Simulation summary

Within r2SCAN, the (001) surface of TiTa2Ge3Si3 [C2] (6.7 Å film) is found to have a mean distance to the nearest neighbour of 2.581 Å, a distance between the film's outermost nuclei of 4.803 Å and a shortest distance between two atoms of 2.515 Å.